Ir4SnP11 [P1] (far pair) was studied in vdW-DF3-opt2, where its calculated energy of the lowest unoccupied state relative to the highest occupied state equals 0.000 eV.